First-principles data

CrRu2Ir [P4/mmm]
functional: DFT (r2SCAN)
field gradient Vzz (Cr): 0.20 ×10²¹ V/m²
field gradient's asymmetry (Cr): 0.00
quadrupole coupling size (Cr): 0.723 MHz
highest NQR line (Cr): 0.362 MHz
field gradient Vzz (Ru): 2.34 ×10²¹ V/m²
field gradient's asymmetry (Ru): 0.94